First-principles data

1. a Si vacancy with added 2 H near the interface of Si4O5N2 on Si(001), 3.4 Å into the Si from interface 1: HSE06 (remark: one site in one model) integrated spin density in charge state +1 1 μB, maximum on-site spin moment from Hirshfeld partitioning, on Si, charge state +1 0.38 μB
2. Al vacancy near the Si3N4/Al0.25Ga0.75N interface, polar faces of Al0.25Ga0.75N, site 5.8 Å inside Al0.25Ga0.75N from interface 1, where the metal face (0001) of Al0.25Ga0.75N meets Si3N4, with 4 N nearest neighbours: HSE06 (remark: one site in one model) integrated spin density in charge state 0 3 μB, closest N–N distance across the vacancy at charge 0 3.40 Å, maximum on-site spin moment from Hirshfeld partitioning, on N, charge state 0 0.62 μB